Within optB88-vdW//rev-vdW-DF2, CO2 adsorbed on Ru(0001) precovered with 11.8 O per nm² (1.02 nm² cell) (remark: the same calculation in rev-vdW-DF2 missed its lab check on clean surfaces) is found to have an adsorption energy ΔE_ads (exothermic negative) of -0.29 eV.
Within ωB97M-V/SMD//B3LYP-D4 with no outer waters and a literature proton hydration energy, the formation of [Ge(C₄H₄O₆)(OH)₃(H₂O)]⁻ from [Ge(C₄H₄O₆)(OH)₂(H₂O)] and H₂O in aqueous solution with release of H⁺ (ligand, in any protonation state: L-tartrate) (remark: this method missed its lab check; the method's mean absolute error on like measurements is 4.1 log units) is found to have a negative base-10 logarithm of the acid dissociation constant at 25 °C of 0.6 and a standard Gibbs energy of reaction (ΔrG°) at 25 °C of 3.5 kJ mol⁻¹.
the gas-phase dissociation SiMe(NH2)3⁺ → Si(NH2)3⁺ + CH3 was studied in ωB97M-V//ωB97X-D3(BJ) (remark: not checked against measurements), where its dissociation energy D_0 equals 0.84 eV.
Within rev-vdW-DF2, Mo(NH₃)(CO)* dissociation to Mo(NH₃)* + CO* on β-Mo₂N(001) (Mo/N termination) (remark: this method missed its lab check) is found to have an intrinsic activation energy of the surface step, from the adsorbed reactant of 0.48 eV.
Within vdW-DF2, O3 adsorbed on bare Pt(111) (coverage 0.94 per nm², reacted: split into O2 (on Pt) and O (on Pt), 1 O-O bond opened) (remark: the same calculation in r2SCAN+rVV10 missed its lab check; other products may be lower) is found to have a reactive adsorption energy E_ads vs. gas-phase adsorbate (more negative = stronger binding) of -3.45 eV.
Interstitial H adjacent to substitutional F on the O site in baddeleyite-type hafnium dioxide (oxygen site having 3 hafnium neighbours, mean distance 2.08 Å, excess of spin-up over spin-down worth 0 μB at charge 0 and 1 μB at charge -1) was studied in r2SCAN + one-dimensional multiphonon theory with HSE06 coupling (remark: one charge is never the lowest (negative U); one charge would lose its carrier to a band; from an extrapolated curve; such values missed their lab check badly, and real capture can be far faster), where its electron-capture cross section of the 0 charge state at 300 K, direct multiphonon process equals 8e-19 cm².
the reactant complex of the gas-phase reaction Ru(chd)(CO)2 + Si(NH2)(OSiH3)3 → RuH(NHSi(OSiH3)3)(chd)(CO)2 (singlet; second reactant: a molecular model of an amino group on oxide; surface modeled: silicon oxynitride; chd: 1,3-cyclohexadiene) was studied in ωB97X-D3(BJ), where its H-N bond length (bond that breaks during the reaction) equals 1.01 Å, its Mayer bond order for the hydrogen–nitrogen bond that undergoes cleavage in the reaction equals 0.93, its ruthenium–hydrogen distance for the bond that the reaction forms equals 5.06 Å, its Mayer bond order of the new Ru–H bond made by the reaction equals 0.00, its ruthenium–nitrogen distance for the bond that the reaction forms equals 4.57 Å and its Mayer bond order of the new Ru–N bond made by the reaction equals 0.02.
The (0001) I1 intrinsic stacking fault in carborundum in #186 (periodic images 48 Å apart) was studied in HSE06 on r2SCAN geometries, where its calculated band gap of the unfaulted crystal equals 3.160 eV.
the ligand redistribution SiH₃N(CH₃)₂(g) + Al(CH₃)₂Cl(g) → SiH₂ClN(CH₃)₂(g) + AlH(CH₃)₂(g) was studied in PW6B95-D3(BJ)//ωB97X-D3(BJ) (remark: not checked against measurements), where its ΔH_rxn at 298 K equals 59.0 kJ mol⁻¹.
F at the Σ17 (530)[001] symmetric tilt grain boundary in bcc Mo (one solute atom per 0.87 nm²) was studied in r²SCAN (remark: only its sign was checked against measurements), where its change in ideal work of separation per segregant atom, Rice-Wang thermodynamic model, segregant at its most favourable site on either fracture surface (negative if embrittling) equals -3.27 eV and its work of separation with solute minus that without, per area (solute at the most stable site of either fracture surface) equals -0.60 J m-2.
Within LDA, ZrO₂ in the polar orthorhombic Pca2_1 structure with Y replacing 6.25% and Ge replacing 3.12% of the cations, charge-balanced by vacancies on 1.56% of the O sites (cell and ions relaxed to zero stress, single Zr₂₉Y₂GeO₆₃ SQS cell) (remark: not checked against measurements) is found to have a calculated bandgap energy (counting any defect levels) of 3.63 eV.
Within LAK on r2SCAN geometries, zinc-blende SiC (3C, F-43m) with 3.12% Ga substitution on the C sublattice (1.5×10²¹ dopants/cm³) (periodic charge-neutral doping, pristine r2SCAN lattice constants, SOC not included) (remark: not checked against measurements) is found to have a band velocity relative to the undoped band's (corrected for the array's band folding, valence band, at the level that one hole per dopant would reach) of 0.95, a spectral weight retained by the unfolded valence band at the level one hole per dopant would reach of 64 %, a share of the band on Ga (valence band, at the level that one hole per dopant would reach) of 1.2 % and a share of the band on the replaced atom before doping (valence band, at the level that one hole per dopant would reach) of 2.3 %.
Within r²SCAN, substitutional Al on the Mg site in magnesia in #225 is found to have a Q_Bader(Al), q = +1 of 2.58 e.
Ta_4 cluster supported on a WS₂ monolayer (minimum-energy configuration found, non-reacted with the surface) was studied in r2SCAN+rVV10 (remark: this method missed its lab check; rests on an intact structure that is metastable against reacting with the surface; the program warned about an electronic state), where its energy gain per atom on clustering of isolated adatoms (positive if clustering is favourable) equals 2.75 eV, its energy required to detach a single atom from the cluster onto the bare surface as an isolated adatom equals 3.91 eV, its formation energy per atom relative to the bulk metal equals 3.21 eV and its E_bind per atom, free-atom reference (positive = stable) equals 5.09 eV.
Within r2SCAN+rVV10, the reaction Ru(chd)(CO)3 → Ru(chd)(CO)2* + CO (neutral ligand's displacement; chd = 1,3-cyclohexadiene) on SiO₂(101) surface (α-cristobalite) bearing 4.9 OH/nm² as single silanols (periodic surface cell, 1.63 nm²) is found to have a change in activation energy on including ZPE, with the adsorbed state as the initial state of -0.06 eV, a zero-point vibrational contribution to the energy of the activated complex, relative to the separated reactants of -0.06 eV, a ΔZPE_ads before reaction of 0.00 eV and a ZPE contribution to the overall reaction energy, with reactants and products both at infinite separation of -0.08 eV.
Within PBEsol, wurtzite AlN with 16.7% Mg and 16.7% Si on the cation sublattice (cell and ions relaxed to zero stress, single Al₃₂Mg₈Si₈N₄₈ SQS cell) is found to have a longitudinal sound velocity v33^D of 10.40 km/s.
Within rev-vdW-DF2//r2SCAN+rVV10, the reaction O-H* + InCl3 → O-InCl2* + HCl (first ligand exchange) on hydroxylated β-Ga₂O₃ substrate, (010) face, OH site density 5.8 nm^-2 (terminal) and 5.8 nm^-2 (bridging) (periodic surface cell, 1.37 nm²) (remark: not checked against measurements) is found to have an adsorption energy before reaction (negative if bound) of -1.84 eV, a reaction energy from separated reactants to separated products of 0.22 eV and a reaction energy from separated reactants to separated products, best site found of -1.20 eV.
Within LAK with a full core hole on r2SCAN geometries, an O atom (neighbours Ga at 1.79 Å (which has 4 O), Ga at 1.79 Å (4 O); 2.98 Å from the defect) at an O vacancy (charge +2; the missing O was bonded to 2 In and 2 Zn; nearest metals Zn at 2.3 Å, Zn at 3.1 Å, In at 3.1 Å and In at 3.2 Å) in low-density non-crystalline InGaZnO₄ (mass density 5.24 g/cm³) (broadening = 1 eV, energy calibrated to expt. ZnO peak) (remark: such values missed their lab check; a learned potential made the glass) is found to have an oxygen K-edge XAS onset (0.25 Mb cross-section threshold) of 531.41 eV, an E_centroid (O K-edge XAS, 528–548 eV) of 538.32 eV, an O K-edge NEXAFS peak position (1st of 4) of 534.9 eV, a photon energy of O K-edge absorption peak 2 of 4 of 536.9 eV, an O K-edge XANES peak position (peak 3 of 4) of 540.8 eV and a location of the 4th of 4 maxima in the O K-edge absorption cross-section of 543.1 eV.
Within r2SCAN+rVV10, the added Rh atom (originally bonded to 3 Rh) carrying 2 Cl on Rh(111) + adatom (1.55 nm^2 surface supercell) (remark: its electronic state is in doubt; r2SCAN+rVV10's magnetism here may be an artefact) is found to have a Bader partial charge on the rhodium atom of 0.29 e, a sum of the Bader charges of the ligands of -0.89 e, an outward atomic displacement of Rh of 0.15 Å, a length of the shortest bond between Rh and a surface atom of 2.47 Å and a number of bonds still linking the Rh atom to the surface of 3.
solid C8H12Si (SMILES C=C[Si](C=C)(C=C)C=C) (molecular crystal, space group Pbca, 8 formula units per primitive cell) was studied in rev-vdW-DF2, where its volumetric mass density equals 1.041 g/cm^3, its minimum lattice parameter, min(a, b, c) equals 8.951 Å, its second-largest lattice constant equals 9.715 Å, its lattice constant along the longest cell axis equals 19.997 Å and its lowest optical phonon frequency at q = 0 equals 13 cm^-1.
Within RPBE, Sc-for-Al substitution at the CSL interface of Al₃Sc(111) and WC-type TaN(0001) (N-terminated) (one antisite atom per 0.87 nm², 1:4 coincidence of surface cells, 0° rotation, TaN strained by -1.6% and -1.6%) (remark: the same calculation in r2SCAN missed its lab check; an idealized interface, with no sites tried inside the TaN; the conductor would break within itself first; the fracture surfaces are metastable) is found to have a Rice–Wang ΔW_sep per antisite atom, antisite on the TaN fracture surface (negative = embrittling) of -2.25 eV.
MgPPd₅ in #123 (r2SCAN-relaxed structure) was studied in LAK + Boltzmann transport with a constant relaxation time (remark: the same calculation in r2SCAN missed its lab check on Hall coefficients for a constant mean free path; the mean Hall coefficient's sign depends on the scattering that is assumed), where its initial slope dρ_H/dB of the ordinary Hall resistivity for B ∥ a at 295 K (negative if electron-like) equals 1.13 ×10⁻¹⁰ m³/C, its ordinary weak-field Hall coefficient at 295 K with the field along the c axis (negative for electron-like carriers) equals -1.84 ×10⁻¹⁰ m³/C and its direction-averaged ordinary low-field Hall coefficient RH at 295 K (negative for electrons) equals 0.138 ×10⁻¹⁰ m³/C.
Within r²SCAN, substitutional Cu on the N site in N₃Nb₄ in #139 (energetically preferred site among the inequivalent ones) is found to have a partial charge on copper from Bader analysis of -1.20 e, a Cu magnetic moment of 0.0 Bohr magnetons, a defect relaxation volume of 10.3 Å³ and a d_min(Cu-Nb) of 2.36 Å.
Within scalar-relativistic Hartree-Fock, the isolated neutral K–Nb diatomic system (different orbitals for different spins, lowest state found) (remark: unlike r2SCAN's) is found to have a net unpaired electron count at an internuclear distance of 2.6 Å of 4.
Within r2SCAN+rVV10, indium-doped wurtzite AlN (8.33% of cation sites) ((0001)-oriented film at +3% biaxial strain, single Al₄₄In₄N₄₈ special quasirandom structure, monodomain) (remark: this method missed its lab check) is found to have a d33,f along the film normal of 7.10 pm/V.
InGaZnO₄ (space group R3m) doped with 1.4×10²¹ cm⁻³ Zr on 11.1% of the Zn sites (crystalline, Ga and Zn in distinct layers, ordered neutral dopants, lattice constants fixed at pristine r2SCAN values, SOC neglected) was studied in LAK on r2SCAN geometries (remark: not checked against measurements), where its EF − EC equals 1.793 eV.
Within r2SCAN on r2SCAN+rVV10 geometries, a Cl atom (bonded to Si of the surface; 1.7 Å above the adsorbate-free surface's top heavy atom; one of 2 alike) of reacted InCl3 (split into In (on Si) and 3 × Cl (on Si)) on unpassivated silicon (100) in the p(2×2) tilted-dimer structure (0.85 nm⁻² coverage) (remark: other products may be lower) is found to have a ground-state q_Bader(Cl) of -0.77 e, a Bader charge on core-ionised Cl, counting the hole's positive charge of -0.04 e, a Bader electrons gained by the adsorbate upon core-hole creation (overestimates the charge transfer) of 0.22 and a highest minus lowest initial-state Cl 2p3/2 core-level shift (CLS) among like atoms of 0.11 eV.
Within r²SCAN, substitutional Pt on the Zr site in baddeleyite (zirconium oxide) (q = -2) (remark: such values missed their lab check) is found to have an initial-state chemical shift of the O 1s binding energy with respect to the defect-free host, averaged over 3 atoms located 2.0 Å from the center of the defect of 0.01 eV, a defect-induced change in the 1s binding energy of one oxygen atom 2.1 Å from the center of the defect (initial-state model, relative to the perfect crystal) of 0.21 eV, a defect-induced change in the 1s binding energy of one oxygen atom 3.0 Å from the center of the defect (initial-state model, relative to the perfect crystal) of -0.85 eV, an initial-state chemical shift of the oxygen 1s binding energy, referenced to the perfect host, for the atom with the 3rd highest value among 3 distinct kinds located 3.1 Å from the centre of the defect of -1.01 eV, an O 1s BE shift vs. defect-free bulk in the initial-state approximation (single atom 3.1 Å from the defect centre, 2nd highest in value of 3 environments at this distance) of -0.80 eV and an initial-state O 1s BE shift vs. pristine bulk (one atom at 3.1 Å from the defect center, highest-valued of 3 distinct environments there) of -0.29 eV.
an isolated pair of neutral Cd and Tl atoms (lowest electronic state found, classical scattering by the repulsive part of the potential, by centre-of-mass energy) was studied in scalar-relativistic r2SCAN (remark: not checked against measurements), where its momentum-transfer cross section at 100 eV equals 5.87 Å², its momentum-transfer cross section at 300 eV equals 3.85 Å², its momentum-transfer cross section at 1000 eV equals 2.21 Å² and its momentum-transfer cross section at 3000 eV equals 1.24 Å².
the gas-phase dissociative ionization e⁻ + WH2Cl4 → WHCl4⁺ + H + 2 e⁻ was studied in r2SCAN-D4//ωB97X-D3(BJ) (remark: not checked against measurements), where its thermochemical threshold Eth(0 K) equals 9.99 eV.
Within B3LYP-D4/C-PCM with 12 explicit outer waters, aqueous [Bi(NO3)(H2O)7]²⁺ (square antiprismatic, singlet, ligand bound by 1 O; ligand, in any protonation state: nitrate) (remark: a species often fell apart among outer waters) is found to have an avg. d(Bi–O_ligand) of 2.885 Å, a d_avg(Bi–OH₂) of 2.510 Å, a number of hydrogen bonds donated to outer-sphere water molecules of 12 and a number of H-bonds accepted by the solute from the outer waters of 8.
Within r2SCAN+rVV10, Co(0001)-supported Ir4 cluster (minimum-energy configuration found, non-reacted with the surface) (remark: this method missed its lab check; a larger cell may hold a lower, longer shape; rests on an intact structure that is metastable against reacting with the surface) is found to have an energy gain per atom on clustering of isolated adatoms (positive if clustering is favourable) of 0.47 eV, an energy required to detach a single atom from the cluster onto the bare surface as an isolated adatom of 1.00 eV, a formation energy per atom relative to the bulk metal of 1.25 eV, an E_bind per atom, free-atom reference (positive = stable) of 6.32 eV and an energy cost of dividing into two surface-bound clusters with 2 and 2 atoms of 1.37 eV.